Simulation summary

1. BaAl2S4, (100)-cut slab, around 8 Å in thickness, indices relative to the ordered structure's axes: optB88-vdW valence band maximum below the vacuum level 6.5 eV